Calculated properties

Formula, Symmetry, Functional, Result
Al₃AuSc₂, R3̄m, DFT-r2SCAN, average net Bader charge per Sc atom 1.43 e; average net Bader charge per Au atom -3.01 e; average net Bader charge per Al atom 0.05 e
Sn₁₂PtPd₆, R3̄, DFT-r2SCAN, average net Bader charge per Pd atom -0.85 e; average net Bader charge per Pt atom -1.15 e; average net Bader charge per Sn atom 0.52 e
Ba2Mg4Ga3Al, P-4m2, DFT-r2SCAN, average net Bader charge per Ba atom 1.16 e; average net Bader charge per Mg atom 1.30 e; average net Bader charge per Ga atom -2.07 e; average net Bader charge per Al atom -1.32 e
CaAu2Bi, Amm2, DFT-r2SCAN, average net Bader charge per Ca atom 1.45 e; average net Bader charge per Au atom -0.87 e; average net Bader charge per Bi atom 0.28 e
SnSr₂AsP, P2₁/m, r2SCAN+rVV10, average net Bader charge per Sr atom 1.41 e; average net Bader charge per Sn atom 0.13 e; average net Bader charge per As atom -1.25 e; average net Bader charge per P atom -1.70 e
Cu₄PtPd, F4̄3m, DFT-r2SCAN, average net Bader charge per Pd atom -0.12 e; average net Bader charge per Pt atom -0.50 e; average net Bader charge per Cu atom 0.15 e
CaLiGe₂, Pnma, DFT-r2SCAN, average net Bader charge per Li atom 0.85 e; average net Bader charge per Ca atom 1.39 e; average net Bader charge per Ge atom -1.12 e
CrV₂Si, Ama2, DFT-r2SCAN, average net Bader charge per V atom 0.63 e; average net Bader charge per Cr atom 0.02 e; average net Bader charge per Si atom -1.28 e
Ga₃Pd₄MgCa₂, P4̄m2, DFT-r2SCAN, average net Bader charge per Ca atom 1.43 e; average net Bader charge per Mg atom 1.52 e; average net Bader charge per Pd atom -1.12 e; average net Bader charge per Ga atom 0.03 e
MnZn2, I4/mmm, DFT-r2SCAN, average net Bader charge per Mn atom 0.41 e; average net Bader charge per Zn atom -0.21 e
HfInNiS₃, P1̄, DFT-r2SCAN, average net Bader charge per Ni atom 0.44 e; average net Bader charge per In atom 0.76 e; average net Bader charge per Hf atom 2.15 e; average net Bader charge per S atom -1.12 e
SnSc₄C₂As, P6̄m2, DFT-r2SCAN, average net Bader charge per Sc atom 1.68 e; average net Bader charge per Sn atom -1.04 e; average net Bader charge per C atom -2.21 e; average net Bader charge per As atom -1.26 e
CuLaI, P3̄m1, r2SCAN+rVV10, average net Bader charge per La atom 1.54 e; average net Bader charge per Cu atom -0.86 e; average net Bader charge per I atom -0.68 e
Li6CdTl5, Immm, DFT-r2SCAN, average net Bader charge per Li atom 0.86 e; average net Bader charge per Cd atom -0.63 e; average net Bader charge per Tl atom -0.91 e
Cu₂Mg₃Y₂, C2/m, DFT-r2SCAN, average net Bader charge per Y atom 1.46 e; average net Bader charge per Mg atom 0.62 e; average net Bader charge per Cu atom -2.39 e
VMnMg₂O₆, P1, r2SCAN+U, average net Bader charge per Mg atom 1.76 e; average net Bader charge per Mn atom 1.84 e; average net Bader charge per V atom 2.36 e; average net Bader charge per O atom -1.29 e